Calculated properties

| compound | symmetry | system | method | remark | result |
|---|---|---|---|---|---|
| BeMn3Te4 | P-4m2 | on the lattice of BeZn3Te4 | EV93 | - | density of states within about 0.2 eV of the Fermi level 0.301 states/eV per atom; spin polarisation near the Fermi level -66.70 %; largest spin moment on one atom 4.313 μB |
| La2LiAuIn4 | Amm2 | - | HSE06 | - | density of states within about 0.2 eV of the Fermi level 0.416 states/eV per atom |
| VNbCo6 | P-6m2 | - | PBEsol | - | density of states within about 0.2 eV of the Fermi level 0.874 states/eV per atom |
| V5CoSi2 | P-4m2 | +3.6% uniaxial strain along [110], other dimensions held | PBEsol | - | density of states within about 0.2 eV of the Fermi level 0.793 states/eV per atom; energy relative to the unstrained cell 17.11 meV/atom; uniaxial stress, positive in tension 12.30 GPa |
| LaAgO3 | Pm-3m | on the lattice of LaCuO3 | PBEsol | - | density of states within about 0.2 eV of the Fermi level 0.143 states/eV per atom |
| Mo3NbCN3 | Amm2 | - | TM | - | density of states within about 0.2 eV of the Fermi level 0.376 states/eV per atom |
| ScZr7 | Immm | - | OFR2 | - | density of states within about 0.2 eV of the Fermi level 0.737 states/eV per atom |
| Pt5NiAg4 | P4/mmm | - | AM05 | - | density of states within about 0.2 eV of the Fermi level 0.838 states/eV per atom; spin polarisation near the Fermi level -19.31 %; largest spin moment on one atom 0.678 μB |
| AlB2-type HfB2 | P6/mmm | +3% uniaxial strain along [1-100] | PBEsol | - | density of states within about 0.2 eV of the Fermi level 0.109 states/eV per atom; energy relative to the unstrained cell 14.44 meV/atom; uniaxial stress, positive in tension 15.84 GPa |
| Ta3CaN | Cmcm | - | HSE06 | - | density of states within about 0.2 eV of the Fermi level 0.407 states/eV per atom |
| MgAu5Hg2 | I4/mmm | - | WC | - | density of states within about 0.2 eV of the Fermi level 0.305 states/eV per atom |
| WAu3Ni | C2/c | - | N12 | - | density of states within about 0.2 eV of the Fermi level 0.715 states/eV per atom |
| IrCo8 | I4/mmm | at 4 GPa | PBEsol | - | density of states within about 0.2 eV of the Fermi level 1.311 states/eV per atom; spin polarisation near the Fermi level -42.48 %; largest spin moment on one atom 1.583 μB |
| Co5In2Ni | R3m | on the lattice of Co5Pd2Ni | PBEsol | - | density of states within about 0.2 eV of the Fermi level 0.962 states/eV per atom; spin polarisation near the Fermi level -57.61 %; largest spin moment on one atom 1.690 μB |
| Nb4Ir3Rh | Pmmm | - | HSE06 | - | density of states within about 0.2 eV of the Fermi level 0.667 states/eV per atom |
| InZr4SnN4 | Cm | - | LDA | - | density of states within about 0.2 eV of the Fermi level 0.331 states/eV per atom |
| Pt2Si | Fm-3m | - | HSE06 | - | density of states within about 0.2 eV of the Fermi level 0.461 states/eV per atom; mean Fermi velocity 6.515 10⁵ m/s |
| Ni5CuP | P4/mmm | on the lattice of Pt5CuP | r2SCAN | - | density of states within about 0.2 eV of the Fermi level 1.273 states/eV per atom; spin polarisation near the Fermi level -58.56 %; largest spin moment on one atom 0.683 μB |
| BaEuAg2Cu2Ge4 | C222 | +1% uniaxial strain along [001] | PBEsol | - | density of states within about 0.2 eV of the Fermi level 0.726 states/eV per atom; spin polarisation near the Fermi level 53.57 %; largest spin moment on one atom 6.743 μB; energy relative to the unstrained cell 0.457 meV/atom; uniaxial stress, positive in tension 0.753 GPa |
| FePt2Pd6 | C2/m | +3% shear strain between [001] and [010] | PBEsol | - | density of states within about 0.2 eV of the Fermi level 1.095 states/eV per atom; spin polarisation near the Fermi level -8.03 %; largest spin moment on one atom 3.336 μB; energy relative to the unstrained cell 4.217 meV/atom; shear stress 3.136 GPa |
| CuZnGa2 | Cmcm | -3% biaxial strain in the (010) plane | HSE12+SOC | - | density of states within about 0.2 eV of the Fermi level 0.227 states/eV per atom; energy relative to the unstrained cell 11.91 meV/atom; mean in-plane stress, positive in tension -4.129 GPa |
| Ti2ScN | R-3m | - | r2SCAN+rVV10 | - | density of states within about 0.2 eV of the Fermi level 1.029 states/eV per atom; mean Fermi velocity 2.047 10⁵ m/s |
| bcc Sb | - | at 1 GPa | HSE06 | - | density of states within about 0.2 eV of the Fermi level 0.519 states/eV per atom; mean Fermi velocity 16.85 10⁵ m/s |
| ScRh3B | Pm-3m | - | HSE06 | - | density of states within about 0.2 eV of the Fermi level 0.488 states/eV per atom |
| IrCo3 | P-6m2 | - | PBEsol | not the ground state; doubtful: the average over energy may be far from the value at the Fermi level itself, and can even change the other way | density of states within about 0.2 eV of the Fermi level 1.236 states/eV per atom |
| Ni3N | P6322 | +1% uniaxial strain along [1-100] | PBEsol | - | density of states within about 0.2 eV of the Fermi level 0.598 states/eV per atom; energy relative to the unstrained cell 0.579 meV/atom; uniaxial stress, positive in tension 1.948 GPa |
| Pt7Ni | Fm-3m | - | optB86b-vdW | - | density of states within about 0.2 eV of the Fermi level 1.688 states/eV per atom; spin polarisation near the Fermi level -24.73 %; largest spin moment on one atom 0.857 μB |
| Ca3Au2AgTl3 | P-62m | - | PBEsol | doubtful | density of states within about 0.2 eV of the Fermi level 0.546 states/eV per atom |
| Ta2W3Ru4 | P-3m1 | - | HSE06 | - | density of states within about 0.2 eV of the Fermi level 0.616 states/eV per atom |
| Y3Ni2MnAl3 | P-62m | -2.25% biaxial strain in the (0001) plane | MS-B86bl | - | density of states within about 0.2 eV of the Fermi level 0.626 states/eV per atom; spin polarisation near the Fermi level 13.75 %; largest spin moment on one atom 3.078 μB |
| AgInSe2 | R-3m | - | LDA | - | density of states within about 0.2 eV of the Fermi level 0.352 states/eV per atom; mean Fermi velocity 4.141 10⁵ m/s |
| SrPd2CdAl | I-4m2 | - | rSCAN | - | density of states within about 0.2 eV of the Fermi level 0.426 states/eV per atom |